Within G0W0@ωB97X-D3(BJ)//ωB97X-D3(BJ), gaseous Ti(NMe2)2 (name: bis(dimethylamido)titanium) (remark: not checked against measurements) is found to have a binding energy of occupied level 1 (counted from the highest, with levels of like energy grouped) of 6.0 eV, a binding energy of occupied level 2 (counted from the highest, with levels of like energy grouped) of 6.6 eV, a binding energy of occupied level 3 (counted from the highest, with levels of like energy grouped) of 7.9 eV, a binding energy of occupied level 4 (counted from the highest, with levels of like energy grouped) of 8.2 eV, a binding energy of occupied level 5 (counted from the highest, with levels of like energy grouped) of 10.7 eV and a binding energy of occupied level 6 (counted from the highest, with levels of like energy grouped) of 10.8 eV.
gaseous SiH3(NMe2) (name: (dimethylamino)silane) was studied in G0W0@ωB97X-D3(BJ)//ωB97X-D3(BJ), where its binding energy of occupied level 1 (counted from the highest, with levels of like energy grouped) equals 8.9 eV, its binding energy of occupied level 2 (counted from the highest, with levels of like energy grouped) equals 12.4 eV, its binding energy of occupied level 3 (counted from the highest, with levels of like energy grouped) equals 12.7 eV, its binding energy of occupied level 4 (counted from the highest, with levels of like energy grouped) equals 13.4 eV, its binding energy of occupied level 5 (counted from the highest, with levels of like energy grouped) equals 14.1 eV and its binding energy of occupied level 6 (counted from the highest, with levels of like energy grouped) equals 15.6 eV.
Within G0W0@ωB97X-D3(BJ)//ωB97X-D3(BJ), gaseous SiBr(NMe2)3 (name: bromotris(dimethylamino)silane) is found to have a binding energy of occupied level 1 (counted from the highest, with levels of like energy grouped) of 8.7 eV, a binding energy of occupied level 2 (counted from the highest, with levels of like energy grouped) of 10.3 eV, a binding energy of occupied level 3 (counted from the highest, with levels of like energy grouped) of 12.1 eV, a binding energy of occupied level 4 (counted from the highest, with levels of like energy grouped) of 12.5 eV, a binding energy of occupied level 5 (counted from the highest, with levels of like energy grouped) of 12.6 eV and a binding energy of occupied level 6 (counted from the highest, with levels of like energy grouped) of 13.2 eV.
Within G0W0@ωB97X-D3(BJ)//ωB97X-D3(BJ), gaseous SiH2(SMe2) (name: (dimethyl sulfide)dihydridosilicon) is found to have a binding energy of occupied level 1 (counted from the highest, with levels of like energy grouped) of 7.7 eV, a binding energy of occupied level 2 (counted from the highest, with levels of like energy grouped) of 10.4 eV, a binding energy of occupied level 3 (counted from the highest, with levels of like energy grouped) of 10.9 eV, a binding energy of occupied level 4 (counted from the highest, with levels of like energy grouped) of 12.6 eV, a binding energy of occupied level 5 (counted from the highest, with levels of like energy grouped) of 13.8 eV and a binding energy of occupied level 6 (counted from the highest, with levels of like energy grouped) of 15.3 eV.
Within G0W0@ωB97X-D3(BJ)//ωB97X-D3(BJ), gaseous GeH(CF3) (name: hydrido(trifluoromethyl)germanium) is found to have a binding energy of occupied level 1 (counted from the highest, with levels of like energy grouped) of 10.1 eV, a binding energy of occupied level 2 (counted from the highest, with levels of like energy grouped) of 11.8 eV, a binding energy of occupied level 3 (counted from the highest, with levels of like energy grouped) of 14.9 eV, a binding energy of occupied level 4 (counted from the highest, with levels of like energy grouped) of 15.5 eV, a binding energy of occupied level 5 (counted from the highest, with levels of like energy grouped) of 16.5 eV and a binding energy of occupied level 6 (counted from the highest, with levels of like energy grouped) of 16.7 eV.
Within G0W0@ωB97X-D3(BJ)//ωB97X-D3(BJ), gaseous CoCl2(NH2) (name: amidodichlorocobalt) (remark: not checked against measurements) is found to have a binding energy of occupied level 1 (counted from the highest, with levels of like energy grouped) of 10.9 eV, a binding energy of occupied level 2 (counted from the highest, with levels of like energy grouped) of 11.2 eV, a binding energy of occupied level 3 (counted from the highest, with levels of like energy grouped) of 11.2 eV, a binding energy of occupied level 4 (counted from the highest, with levels of like energy grouped) of 11.3 eV, a binding energy of occupied level 5 (counted from the highest, with levels of like energy grouped) of 11.4 eV and a binding energy of occupied level 6 (counted from the highest, with levels of like energy grouped) of 11.4 eV.
gaseous CuH(vtms) (name: hydrido(vinyltrimethylsilane)copper) was studied in G0W0@ωB97X-D3(BJ)//ωB97X-D3(BJ) (remark: not checked against measurements), where its binding energy of occupied level 1 (counted from the highest, with levels of like energy grouped) equals 8.3 eV, its binding energy of occupied level 2 (counted from the highest, with levels of like energy grouped) equals 9.5 eV, its binding energy of occupied level 3 (counted from the highest, with levels of like energy grouped) equals 9.5 eV, its binding energy of occupied level 4 (counted from the highest, with levels of like energy grouped) equals 9.6 eV, its binding energy of occupied level 5 (counted from the highest, with levels of like energy grouped) equals 9.8 eV and its binding energy of occupied level 6 (counted from the highest, with levels of like energy grouped) equals 11.2 eV.
Within G0W0@ωB97X-D3(BJ)//ωB97X-D3(BJ), gaseous V(NEtMe)4 (name: tetrakis(ethylmethylamido)vanadium) (remark: not checked against measurements) is found to have a binding energy of occupied level 1 (counted from the highest, with levels of like energy grouped) of 7.2 eV, a binding energy of occupied level 2 (counted from the highest, with levels of like energy grouped) of 7.6 eV, a binding energy of occupied level 3 (counted from the highest, with levels of like energy grouped) of 7.8 eV, a binding energy of occupied level 4 (counted from the highest, with levels of like energy grouped) of 8.1 eV, a binding energy of occupied level 5 (counted from the highest, with levels of like energy grouped) of 8.9 eV and a binding energy of occupied level 6 (counted from the highest, with levels of like energy grouped) of 10.6 eV.
Within G0W0@ωB97X-D3(BJ)//ωB97X-D3(BJ), gaseous InH2(OEt) (name: ethoxodihydridoindium) is found to have a binding energy of occupied level 1 (counted from the highest, with levels of like energy grouped) of 9.8 eV.
gaseous ZrF3Cl (name: chlorotrifluorozirconium) was studied in G0W0@ωB97X-D3(BJ)//ωB97X-D3(BJ) (remark: not checked against measurements), where its binding energy of occupied level 1 (counted from the highest, with levels of like energy grouped) equals 12.7 eV, its binding energy of occupied level 2 (counted from the highest, with levels of like energy grouped) equals 13.6 eV, its binding energy of occupied level 3 (counted from the highest, with levels of like energy grouped) equals 15.4 eV, its binding energy of occupied level 4 (counted from the highest, with levels of like energy grouped) equals 16.2 eV, its binding energy of occupied level 5 (counted from the highest, with levels of like energy grouped) equals 16.6 eV and its binding energy of occupied level 6 (counted from the highest, with levels of like energy grouped) equals 25.0 eV.
gaseous C3H6 (name: propene) was studied in G0W0@ωB97X-D3(BJ)//ωB97X-D3(BJ), where its binding energy of occupied level 1 (counted from the highest, with levels of like energy grouped) equals 10.0 eV, its binding energy of occupied level 2 (counted from the highest, with levels of like energy grouped) equals 12.7 eV, its binding energy of occupied level 3 (counted from the highest, with levels of like energy grouped) equals 13.5 eV, its binding energy of occupied level 4 (counted from the highest, with levels of like energy grouped) equals 14.7 eV, its binding energy of occupied level 5 (counted from the highest, with levels of like energy grouped) equals 14.8 eV and its binding energy of occupied level 6 (counted from the highest, with levels of like energy grouped) equals 16.2 eV.
Within G0W0@ωB97X-D3(BJ)//ωB97X-D3(BJ), gaseous S(NEt2)2 (name: bis(diethylamido)sulfur) is found to have a binding energy of occupied level 1 (counted from the highest, with levels of like energy grouped) of 8.4 eV, a binding energy of occupied level 2 (counted from the highest, with levels of like energy grouped) of 8.5 eV, a binding energy of occupied level 3 (counted from the highest, with levels of like energy grouped) of 8.9 eV, a binding energy of occupied level 4 (counted from the highest, with levels of like energy grouped) of 11.6 eV, a binding energy of occupied level 5 (counted from the highest, with levels of like energy grouped) of 12.2 eV and a binding energy of occupied level 6 (counted from the highest, with levels of like energy grouped) of 12.4 eV.
gaseous RuF2(OH) (name: difluoro(hydroxo)ruthenium) was studied in G0W0@ωB97X-D3(BJ)//ωB97X-D3(BJ) (remark: not checked against measurements), where its binding energy of occupied level 1 (counted from the highest, with levels of like energy grouped) equals 10.4 eV, its binding energy of occupied level 2 (counted from the highest, with levels of like energy grouped) equals 10.5 eV, its binding energy of occupied level 3 (counted from the highest, with levels of like energy grouped) equals 11.4 eV, its binding energy of occupied level 4 (counted from the highest, with levels of like energy grouped) equals 11.6 eV, its binding energy of occupied level 5 (counted from the highest, with levels of like energy grouped) equals 11.7 eV and its binding energy of occupied level 6 (counted from the highest, with levels of like energy grouped) equals 12.0 eV.
gaseous PbBr2 (name: lead dibromide) was studied in G0W0@ωB97X-D3(BJ)//ωB97X-D3(BJ), where its binding energy of occupied level 1 (counted from the highest, with levels of like energy grouped) equals 9.8 eV.
gaseous LaO(OH) (name: hydroxooxolanthanum) was studied in G0W0@ωB97X-D3(BJ)//ωB97X-D3(BJ) (remark: not checked against measurements), where its binding energy of occupied level 1 (counted from the highest, with levels of like energy grouped) equals 8.3 eV, its binding energy of occupied level 2 (counted from the highest, with levels of like energy grouped) equals 8.9 eV, its binding energy of occupied level 3 (counted from the highest, with levels of like energy grouped) equals 10.3 eV, its binding energy of occupied level 4 (counted from the highest, with levels of like energy grouped) equals 14.3 eV, its binding energy of occupied level 5 (counted from the highest, with levels of like energy grouped) equals 21.0 eV and its binding energy of occupied level 6 (counted from the highest, with levels of like energy grouped) equals 24.5 eV.
gaseous CuHF (name: fluorohydridocopper) was studied in G0W0@ωB97X-D3(BJ)//ωB97X-D3(BJ) (remark: not checked against measurements), where its binding energy of occupied level 1 (counted from the highest, with levels of like energy grouped) equals 12.3 eV, its binding energy of occupied level 2 (counted from the highest, with levels of like energy grouped) equals 12.4 eV, its binding energy of occupied level 3 (counted from the highest, with levels of like energy grouped) equals 12.9 eV, its binding energy of occupied level 4 (counted from the highest, with levels of like energy grouped) equals 13.5 eV, its binding energy of occupied level 5 (counted from the highest, with levels of like energy grouped) equals 14.2 eV and its binding energy of occupied level 6 (counted from the highest, with levels of like energy grouped) equals 15.0 eV.